Q: What does PBEsol give for intermetallic Mg3Pd5AuZn3 (Imm2)?
A: The polycrystalline shear wave velocity is 2.452 km s⁻¹ and the θD from elastic constants is 333.1 K.

Task: estimate the HSEsol result for aluminum hafnium zirconium carbide (Al4HfZr2C6) (R-3m).
Answer: density of states N(E) averaged over approximately EF ± 0.4 eV 0.118 states/eV per atom

Q: What does r²SCAN give for tantalum tungsten vanadium carbide (TaWV2C4) (P2/m)?
A: The density of states N(E) averaged over approximately EF ± 0.4 eV is 0.482 states/eV per atom.

Q: What does r²SCAN give for intermetallic Au3Ag(11-20) (P-6m2) (film thickness 5.7 Å)?
A: The WF is 4.78 eV.

Q: What does r2SCAN+D3(BJ)-ATM give for ordered Mg0.2Zn0.8Sc (P4/mmm)?
A: The density of states N(E) averaged over approximately EF ± 0.2 eV is 0.832 states/eV per atom.

Q: What does HSE06 give for the (11-20) surface of SrTa2O6 (P-31m) (5.3 Å film)?
A: The mean nearest-neighbor separation is 1.936 Å, the film thickness (nucleus to nucleus) is 4.333 Å and the minimum interatomic distance is 1.787 Å.

Task: estimate the PBEsol result for KAsF6 (C2/m).
Answer: electron effective mass m* 0.93 m₀

Q: What does PBEsol+DMFT give for FeCoNi3 (I4mm)?
A: The highest long-lived on-site d-electron moment in the paramagnetic (PM) phase is 2.150 μ_B and the largest unscreened (instantaneous) d-shell local moment is 2.575 μ_B.

Q: What does HSE06 give for MgLa3Pt2AuIn2(110) (Amm2) (film thickness 8.0 Å)?
A: The density of states N(E) averaged over approximately EF ± 0.2 eV is 0.553 states/eV per atom.

Q: What does PBEsol give for a Ga atom occupying an Al lattice site (Ga_Al) (next to 6 Al, 4 Fe and 4 Ni) in intermetallic Fe2NiAl3 (P4/mmm) (1/12 substitution)?
A: The density of states N(E) averaged over approximately EF ± 0.4 eV is 0.800 states/eV per atom, the spin polarisation in the vicinity of the Fermi level is -36.61 %, the total spin moment per cell is 3.451 μ_B and the maximum spin magnetic moment on a single atom is 0.475 μ_B.

Q: What does r²SCAN give for an O atom occupying a N lattice site (O_N) (site 2 of 4) in zirconium titanium nitride (ZrTi2N3) (P-3m1) (1/24 substitution)?
A: The density of states N(E) averaged over approximately EF ± 0.4 eV is 0.382 states/eV per atom.

Q: What does LDA give for the (100) surface of Ir2CoZn (I-4m2) (5.5 Å film)?
A: The WF is 5.21 eV.